Calculated properties

At the B2GP-PLYP-D3(BJ)//ωB97X-D3(BJ) level, the gas-phase dissociative ionization e⁻ + AlMeBr → AlMe + Br⁺ + 2 e⁻ (remark: not checked against measurements) shows a thermochemical threshold at 0 K of 14.63 eV.
According to ωB97M-V//ωB97X-D3(BJ), the gas-phase dissociative ionization e⁻ + SnMe2(NH2) → SnMe2 + NH2⁺ + 2 e⁻ (remark: not checked against measurements) has a thermochemical threshold at 0 K of 13.21 eV.
At the B2GP-PLYP-D3(BJ)//ωB97X-D3(BJ) level, the gas-phase dissociative ionization e⁻ + Ti(OtBu)2 → Ti(OtBu) + OtBu⁺ (rearranged) + 2 e⁻ (remark: not checked against measurements; a ground state's spin is unsure; spin-contaminated) shows a thermochemical threshold at 0 K of 11.10 eV.
At the B2GP-PLYP-D3(BJ)//ωB97X-D3(BJ) level, the gas-phase dissociative ionization e⁻ + AcOtBu → (CH3)3COC(O)CH2 + H⁺ + 2 e⁻ (parent molecule: tert-butyl acetate) (remark: this method's mean absolute error is over its lab check's limit) shows a thermochemical threshold at 0 K of 17.69 eV.